Simulation summary

- MeOH adsorbed on zinc-blende ZnS(110), with one H2S for each top Zn, a third of them split into SH and H, molecular adsorption, coverage 0.82 nm⁻²: r2SCAN+rVV10 (remark: the surface is metastable, as it has a lower form) net Bader charge of the adsorbate -0.01 e, adsorbate-induced shift of the vacuum level -0.38 eV
- amorphous In-Ga-Zn oxide (In:Ga:Zn = 2:3:1), In atom (bonded to 6 O; 3.67 Å from the defect) at an O vacancy holding two H (charge 0; as two H on metals; the missing O was bonded to 1 In and 2 Ga; nearest metals In at 1.9 Å, Ga at 2.0 Å, Ga at 2.5 Å, Ga at 3.2 Å and Ga at 3.6 Å): LAK on r2SCAN geometries (remark: such values missed their lab check, which had only other elements; a learned potential made the glass; includes a lasting rearrangement of the glass) indium-115 quadrupolar coupling C_Q 189 MHz
- gas-phase conversion of Hf(NH2)2Cl2 to Hf(NH2)3Cl via protonolysis by NH3 with release of HCl: collision-limit rate theory on PW6B95-D3(BJ)//ωB97X-D3(BJ) (remark: the same calculation in ωB97M-V missed its lab check on rates; no saddle was found, and the real rate may be far lower) base-10 logarithm of an upper limit to the limiting high-pressure rate constant k∞ in cm³ molecule⁻¹ s⁻¹ at 100 °C -23.2, base-10 logarithm of an upper limit to the limiting high-pressure rate constant k∞ in cm³ molecule⁻¹ s⁻¹ at 200 °C -20.2, base-10 logarithm of an upper limit to the limiting high-pressure rate constant k∞ in cm³ molecule⁻¹ s⁻¹ at 300 °C -18.3, base-10 logarithm of an upper limit to the limiting high-pressure rate constant k∞ in cm³ molecule⁻¹ s⁻¹ at 400 °C -16.8
- the reaction Ni(EtCp)2(g) + 2 CH3OH(g) → Ni(s) + 2 HCHO(g) + 7 C2H2(g) + 4 H2(g): optB88-vdW//rev-vdW-DF2 (remark: this method missed its lab check, putting depositions too far uphill) reaction energy (electronic) 18.18 eV, reaction free energy ΔG(T = 200 °C, pi = 1 bar for each gas) 9.46 eV, reaction free energy ΔG(T = 300 °C, pi = 1 bar for each gas) 7.98 eV, reaction free energy ΔG(T = 400 °C, pi = 1 bar for each gas) 6.49 eV
- 4H-SiC, H_i-Be_Si complex, 4H polytype, charge 0, spin 1/2, on the quasi-cubic site of Si, about C1 symmetry, nucleus: C with 4 Si at 1.89 to 1.92 Å, 3.03 Å from the atom with the most spin: HSE ¹³C Fermi contact term a 7.28 MHz, axial component b of the carbon-13 hyperfine tensor (A∥ = a + 2b) 8.46 MHz, local spin population from Voronoi analysis 0.075 electrons, Ns↑ − Ns↓ in the atom's PAW sphere 0.003 electrons, integrated p spin density inside the atomic PAW sphere 0.047 electrons
- β-Si3N4(0001) with surface densities of 6.0 nm⁻² for NH2 and 6.0 nm⁻² for NH, band of the Si-N stretch of NH2 bonded to Hf and Si (4 modes per cell) at the reacting site after the step N-H* + Hf(OMe)4 → N-Hf(OMe)3* + MeOH, computational cell 1.5 nm² in area: rev-vdW-DF2 (remark: the product may have lower forms) mean length of the bonds involved in the stretch 1.761 Å
- hydroxylated monoclinic ZrO2(-111), with 4.5 bridging OH per nm², surface Zr atom (bonded to 6 O, and to N of the adsorbate; 1.2 Å below the adsorbate-free surface's top heavy atom) beside the adsorbed product of the step O-Zr(C5H5)(NMe2)2* + O3 → O-Zr(C5H5)(NMe2)(NMeCH2-OOOH)* (earlier: ZrCp(NMe2)3 binds at O-H and loses NMe2 as HNMe2), coverage 0.75 per nm²: PBEsol ΔSCF on r2SCAN+rVV10 geometries (remark: its lab check passed, but had no case like this; its calibration, in a metal, may not carry over; the product may have lower forms; less sure for a transition metal in a compound) EB(Zr 3d5/2) (adsorbate-free surface E_vac = 0, calibrated to one experimental line) 185.96 eV
- zinc-blende CdTe [F-43m], Ru on Cd's site, net spin 4 μB at charge 0 and 3 μB at charge -1: DD-r2SCAN ΔQ in the one-dimensional configuration coordinate diagram (0/-1) 2.26 amu^½ Å, peak atomic displacement for the 0/-1 charge-state pair 0.05 Å
- alpha-quartz SiO2 [#154], Zr_Si-Hf_Si complex, charge +1, spin 1/2, about C1 symmetry, nucleus: Hf with 4 O at 1.90 to 2.08 Å, part of the defect, 2.08 Å from the atom with the most spin: r2SCAN on HSE06 geometries (remark: the isotropic part lacks core polarization) ¹⁷⁷Hf isotropic hyperfine parameter a_iso -25.9 MHz, ¹⁷⁷Hf anisotropic hyperfine parameter b (A∥ = a + 2b) 4.33 MHz
- antiparallel bilayer of GaSe-type InS on ZrSe2 midway between AbC AccA and AbC BaaB stacking, sites labeled bottom to top, uppercase for anions and lowercase for cations, strained to the same lattice parameter: r2SCAN+rVV10 (remark: not checked against measurements) energy relative to AbC AccA stacking 21.03 meV per unit cell, distance from the top atomic plane of the lower layer to the bottom atomic plane of the upper layer 3.209 Å, electrostatic potential difference (vacuum above minus vacuum below) -7.4 mV
- BiSbTe3 [#10], Si_Bi center, ordered alloy, chemical potentials referenced to the elemental phases: HSE (remark: an unsure finite-size correction; not checked against measurements) defect formation energy at mid-gap 1.02 eV, stable charge state q at midgap EF -1 e, ΔEf(q = +1) with the Fermi energy at the VBM 1.04 eV, ΔEf(q = -1) with the Fermi energy at the VBM 1.34 eV
- hydroxylated α-Al2O3(0001) surface with 15.3 bridging OH groups per nm², band of the O-H stretch of weakly hydrogen-bonded OH bonded to two Al (the lower in wavenumber of 2 such; 2 modes per cell) at the reacting site after the step Ru(chd)(CO)3 → Ru(chd)(CO)2* + CO (chd = 1,3-cyclohexadiene), computational cell 1.4 nm² in area: GGA-PBEsol (remark: such values missed their lab check in r2SCAN+rVV10; the product may have lower forms) intensity-weighted mean harmonic frequency 3584 cm⁻¹
- cubic Sc2O3 [Ia-3], N on O's site next to Zr on Sc's site, in its lowest form at each charge: HSE (remark: not checked against measurements) hydrostatic strain-induced shift in formation energy for charge state q = -2 at ΔV/V = -1.5%, with EF at the valence band maximum 169 meV, hydrostatic strain-induced shift in formation energy for charge state q = -2 at ΔV/V = +1.5%, with EF at the valence band maximum -168 meV, E_f(ε) − E_f(0) for charge state q = -2 with EF at the VBM, biaxial strain ε = -2% in the (001) plane, most favorable orientation 124 meV, E_f(ε) − E_f(0) for charge state q = -2 with EF at the VBM, biaxial strain ε = +2% in the (001) plane, most favorable orientation -428 meV, formation energy at -1% strain under [110] uniaxial stress relative to the unstrained crystal, charge state -2, energetically most favourable orientation, Fermi level at the valence band maximum -17 meV, formation energy at +1% strain under [110] uniaxial stress relative to the unstrained crystal, charge state -2, energetically most favourable orientation, Fermi level at the valence band maximum -116 meV
- the reaction AlClF2* → AlF2* + Cl* on Al/Ru-terminated RuAl(110): r2SCAN+rVV10//rev-vdW-DF2 (remark: this method puts whole depositions too far uphill; the slab's lower magnetic state isn't used) energy of reaction with all species adsorbed separately 0.02 eV
- GaN, P_N-Mn_Ga complex, charge +2, spin 1, about C3v symmetry, nucleus: Mn with 3 N at 1.80 Å and 1 P at 2.16 Å, part of the defect and with the most spin: DD-PBE0 on HSE06 geometries (remark: transition-metal guests' couplings missed their lab check; the orbital term is left out, and may be large) ⁵⁵Mn isotropic hyperfine coupling constant -60.5 MHz, ⁵⁵Mn anisotropic hyperfine coupling b (A∥ = a + 2b) 41.5 MHz
- rutile SnO2, Cr_Sn center, charge 0, spin 1, about D2h symmetry, nucleus: Cr with 6 O at 1.93 to 1.96 Å, part of the defect and with the most spin: DD-PBE0 on HSE06 geometries (remark: transition-metal guests' couplings missed their lab check; the orbital term is left out, and may be large) ⁵³Cr isotropic HFCC a_iso 29.4 MHz, axial part (A∥ − A_iso)/2 of the ⁵³Cr hyperfine tensor -9.52 MHz
- reaction HfCp(NH)Cl2* → HfCpCl2* + NH* on Hf/N-terminated HfN(100): rev-vdW-DF2 (remark: this method puts whole depositions too far uphill) energy of reaction with all species adsorbed separately 1.38 eV
- ordered GeSe0.25S0.75 [#2], O_S center, ordered alloy, Wyckoff position 2i, coordinated by 3 Ge at an average distance of 2.43 Å: r2SCAN+rVV10 with HSE06 band edges (remark: a charge may not be stable; a further charge may be stable) highest stable defect charge state 0.00 e, lowest thermodynamically stable charge state -2 e
- ferroelectric Pca2_1 Hf0.5Zr0.5O2(001) film sandwiched between Ti-terminated TiN(111) electrodes under short-circuit conditions, 8 cation planes thick, ordered alloy, rock-salt TiN strained to fit the film, abrupt single-domain model, polarization counted from cubic fluorite, with Ta in place of all the outermost cations and 1/2 O added for each outermost cation at its top interface: r2SCAN+rVV10 (remark: not checked against measurements; such voltages were far off in lab checks, mostly with the wrong sign) built-in bias from the top-minus-bottom electron barrier difference at zero electric displacement 0.64 V
- In-Ga-Zn oxide (amorphous, 1:1:4 metal atomic ratio), O vacancy holding one H (charge 0; with one electron trapped on metals): r²SCAN (remark: not checked against measurements; a learned potential made the glass; such forms are almost never the stable ones; most sites may ionize in a larger cell; some sites have a separate and much higher structure than the next lower charge's) rms width of the whole ESR spectrum from In, Ga and H hyperfine splittings (mean of 11 sites) 226.3 mT, square root of the second central moment of the full In, Ga and H EPR hyperfine pattern, minimum over 11 sites 8.3 mT, square root of the second central moment of the full In, Ga and H EPR hyperfine pattern, maximum over 11 sites 730.6 mT, 1σ dispersion across 11 sites of the root-mean-square width of the complete electron paramagnetic resonance spectrum from In, Ga and H hyperfine couplings 263.8 mT
- reaction Co(tmeda)Cl2* → CoCl2* + tmeda* on Si-terminated CoSi2(111) precovered with 6.1 I per nm², 1.49 nm² cell, tmeda: tetramethylethylenediamine: harmonic transition-state theory on optB88-vdW//rev-vdW-DF2 (remark: the same calculation in rev-vdW-DF2 missed its lab check on clean surfaces' barriers; the layer rearranges into a higher form than its reference, and a lower one may exist; the search may have missed a lower arrangement of the layer; getting through the layer probably has a higher barrier; may be too fast, as any rise to the separated fragments isn't counted) log10 of the reactive sticking coefficient at 300 °C, neglecting site blocking by the layer -6.0
- Si52N56H16 model of Si-rich a-SiN:H with 13% hydrogen content, one N2 molecule, at one cell's bottleneck, in a ring of 6 Si and 3 N atoms, centred 1.44 Å from the nearest atom of the undisturbed glass, closest contact N to N 2.18 Å: transition-state theory on r2SCAN+rVV10 (remark: not checked against measurements; the glass is a bond-switching model; for the intact gas, which may also react with the glass; the gas is partly an ion, which semilocal DFT favours; uncertain by an order of magnitude or more; a real film may be far more permeable) log10 of that cell's dilute-gas permeability in mol/(m s Pa) at 25 °C -97.0, log10 of that cell's dilute-gas permeability in mol/(m s Pa) at 200 °C -67.0, log10 of that cell's dilute-gas permeability in mol/(m s Pa) at 400 °C -51.8
- Mo(110)-(2×1)-O surface, 0.5 ML O in threefold hollows, band of the rock of CH3 bonded to N (mixed with the antisymmetric N-C stretch of CH3 bonded to N; the 3rd highest in wavenumber of 4 such; 2 modes per cell) at the reacting site after the step SiMe3(NMe2) → SiMe3* + NMe2*, computational cell 1.1 nm² in area: rev-vdW-DF2 (remark: not checked against measurements; the product may have lower forms) IIR per cell (E ⊥ surface) 0.2 km/mol
- gaseous Mo(OH)4, name: tetrahydroxomolybdenum: binary-encounter-Bethe (BEB) theory on G0W0 levels//ωB97X-D3(BJ) (remark: not checked against measurements) electron-impact ionization rate constant (Maxwellian EEDF, Te = 2 eV) 3.8e-16 m³/s, electron-impact ionization rate constant (Maxwellian EEDF, Te = 3 eV) 2.8e-15 m³/s, electron-impact ionization rate constant (Maxwellian EEDF, Te = 5 eV) 1.7e-14 m³/s, electron-impact ionization rate constant (Maxwellian EEDF, Te = 10 eV) 8.9e-14 m³/s